Simulation summary

formula & space group & case & method & remark & solution energy of Li relative to bulk Li [eV] \\
\hline
orthorhombic titanium disilicide (TiSi$_{2}$) & Fddd, orthorhombic & Li in an interstitial position & RPBE on r2SCAN geometries & not checked against measurements & 2.39 \\